DFT results

wurtzite ZnO, defect pair of interstitial Li and N incorporated on the O sublattice, charge +1, spin 1/2, about Cs symmetry, nucleus: Zn with 3 O at 1.91 to 2.08 Å, 1 N at 1.96 Å and 1 Li at 2.38 Å, 1.96 Å from the atom with the most spin, mean of 2 alike; DD-PBE0 on HSE06 geometries; CQ(⁶⁷Zn) 25.8 MHz; integrated spin magnetization in the atom's Voronoi volume 0.007 electrons